Formula & Space group & Theory & Result \\
\hline
CaCu6In6 & Immm & DFT-r2SCAN & E$_{f}$ -0.16 eV atom⁻¹ \\
Bi2SbSe4 & C2/m & r2SCAN+rVV10 & B$_{0}$ 41 GPa \\